bare buckled-dimer Ge(100)-p(2×2) + F (4.7 nm⁻²), recoil ejection of GeF from the surface, COM kick to GeF along the outward normal, E_recoil = 6.046 eV, 3 Ge-Ge bonds to slab, group's Ge at depth 1.64 Å from topmost atom, A_cell = 1.28 nm², T = 0 K, one run by r2SCAN molecular dynamics -> force pulling the GeF back (at 165.71 fs) 0.50 eV/Å, force pulling the GeF back (at 208.21 fs) 0.25 eV/Å